Simulation summary

Nd2UO6 [P-3m1]
functional: r2SCAN meta-GGA
static dielectric constant: 19.3

orthorhombic thorium(IV) selenide (ThSe2) [Amm2]
functional: r2SCAN meta-GGA
static dielectric constant: 33.0

tetragonal Rb3NbTe4 (rubidium niobium telluride) [P-42_1c]
functional: r²SCAN+rVV10
static dielectric constant: 8.1

La2MgO4 [I4/mmm]
functional: r2SCAN meta-GGA
static dielectric constant: 45.6